DFT results

Within TM, the (10-10) surface of Mg3PtPd2Ga3 (space group #189) (6.0 Å film) (remark: doubtful) is found to have a density of states within about 0.2 eV of the Fermi level of 0.317 states/eV per atom.
A film with its surfaces parallel to the (100) planes of ScAgGa (about 9 Å thick ({11-20} on the underlying hexagonal axes)) was studied in DFT-PBEsol, where its density of states within about 0.2 eV of the Fermi level equals 0.733 states/eV per atom.
Within rMS-RPBEl, the (100) surface of Mg3Ge2 (space group #96) (8.0 Å film) is found to have a density of states within about 0.2 eV of the Fermi level of 0.187 states/eV per atom.
The (110) surface of Pd5Ag4Zn (space group #123) (6.0 Å film) was studied in rev-vdW-DF2, where its density of states within about 0.2 eV of the Fermi level equals 0.585 states/eV per atom.
Within r2SCAN+rVV10, the (100) surface of MnVSb2O8 (space group #65) (9.7 Å film) is found to have a density of states within about 0.2 eV of the Fermi level of 0.220 states/eV per atom, a spin polarisation near the Fermi level of 95.39 % and a largest spin moment on one atom of 3.181 μB.
Within MS0, the (010) surface of Au3Sn2Bi (space group #11) (8.4 Å film) is found to have a density of states within about 0.2 eV of the Fermi level of 0.423 states/eV per atom.
The (010) surface of AgCu5 (space group Cmmm) (16.4 Å film) was studied in hybrid DFT (HSE06) (remark: doubtful), where its density of states within about 0.2 eV of the Fermi level equals 0.316 states/eV per atom.
Within MVS, a film with its surfaces parallel to the (001) planes of ZrPdIn2 (about 10 Å thick (on the ordered crystal's own axes), with Tl for the outermost In) is found to have a density of states within about 0.2 eV of the Fermi level of 0.534 states/eV per atom.
Within HSEsol+SOC, a film with its surfaces parallel to the (100) planes of AuGeTe4 (about 10 Å thick (on the ordered crystal's own axes), with Se for the outermost Te) (remark: doubtful) is found to have a density of states within about 0.2 eV of the Fermi level of 0.361 states/eV per atom.
Within MS1, a film with its surfaces parallel to the (100) planes of HfTi2Al2 (about 7 Å thick (on the ordered crystal's own axes), with Ga for the outermost Al) is found to have a density of states within about 0.2 eV of the Fermi level of 1.062 states/eV per atom.
The (101) surface of TiCuGeSi (space group #129) (10.0 Å film) was studied in DFT-PBEsol, where its density of states within about 0.2 eV of the Fermi level equals 0.649 states/eV per atom.
The (10-10) surface of Ca4Zn3Sn (space group #166) (6.0 Å film) was studied in DFT (r2SCAN), where its density of states within about 0.2 eV of the Fermi level equals 0.520 states/eV per atom.
Within HSEsol, the (11-20) surface of Mg4Ag3Sn (space group R-3m) (11.8 Å film) is found to have a density of states within about 0.2 eV of the Fermi level of 0.309 states/eV per atom.
Within optB88-vdW, the (110) surface of Cs2TcBr6 (space group Fm-3m) (3.7 Å film) is found to have a density of states within about 0.2 eV of the Fermi level of 1.799 states/eV per atom.
Within DFT-PBEsol, the (001) surface of Fe2Co (space group #69) (5.9 Å film) is found to have a density of states within about 0.2 eV of the Fermi level of 1.018 states/eV per atom, a spin polarisation near the Fermi level of -61.85 % and a largest spin moment on one atom of 2.645 μB.
Within hybrid DFT (HSE06), the (110) surface of InSn2Se4 (space group I-42d) (7.0 Å film) is found to have a density of states within about 0.2 eV of the Fermi level of 0.191 states/eV per atom.
Within DFT (r2SCAN), the (10-10) surface of Zr6PdTe2 (space group P-62m) (6.7 Å film) is found to have a density of states within about 0.2 eV of the Fermi level of 1.540 states/eV per atom.
Within r2SCAN+SOC, the (10-10) surface of Sc3Ru2Ir (space group P-3m1) (11.7 Å film) is found to have a density of states within about 0.2 eV of the Fermi level of 0.543 states/eV per atom.
A film with its surfaces parallel to the (100) planes of BaSr8Ca4 (about 7 Å thick (on the ordered crystal's own axes), with Li for the outermost Ca) was studied in HISS (remark: doubtful), where its density of states within about 0.2 eV of the Fermi level equals 0.880 states/eV per atom.
Within HISS, the (11-20) surface of Pt3Ag (space group R-3m) (5.5 Å film) is found to have a density of states within about 0.2 eV of the Fermi level of 0.511 states/eV per atom.
Pd3AuZn4 (space group #123) was studied in DFT (r2SCAN), where its density of states within about 0.2 eV of the Fermi level equals 0.275 states/eV per atom.
Within hybrid DFT (HSE06), a film with its surfaces parallel to the (100) planes of TaWAu (about 8 Å thick, with Pt for the outermost Au) is found to have a density of states within about 0.2 eV of the Fermi level of 0.462 states/eV per atom.
The (110) surface of Ca3Zn2Si4 (space group C2/m) (7.7 Å film) was studied in DFT-PBEsol, where its density of states within about 0.2 eV of the Fermi level equals 0.324 states/eV per atom.
Within optB86b-vdW, CaNiRuGe2 (space group #119) is found to have a density of states within about 0.2 eV of the Fermi level of 0.383 states/eV per atom.